{"compound": "tetragonal LiAlI4", "space_group": "I-4", "method": "PET-MAD-S 1.6 (machine-learned potential)", "lowest optical phonon at the zone centre (negative if imaginary) [cm⁻¹]": 34.42}
{"compound": "tetragonal CaCu2SiP", "space_group": "I4mm", "method": "BEEF-vdW", "volume [Å³ per atom]": 16.2}
{"compound": "orthorhombic ordered Ga0.8Al0.2Sb", "space_group": "Imm2", "system": "+2.25% shear strain between [001] and [010]", "method": "DFT-PBEsol", "energy relative to the unstrained cell [meV/atom]": 1.760, "shear stress [GPa]": 0.874}
{"compound": "cubic Ag2Sb", "space_group": "Fm-3m", "method": "BEEF-vdW", "bulk modulus [GPa]": 52}